Calculated properties

MnFePtNi [P4mm], -2.4% biaxial strain in the (110) plane, other dimensions held; GGA-PBEsol; mean nearest-neighbor separation 2.465 Å; shortest Ni nearest-neighbour distance 2.415 Å; longest Ni–X distance (X = first-shell neighbor) 2.653 Å
In3Ga3P4Sb2 [P3m1, No. 156], keeping the In3Ga3As4Sb2 lattice; GGA-PBEsol; mean nearest-neighbor separation 2.564 Å; average distance from the P site to its 4 nearest neighbors 2.571 Å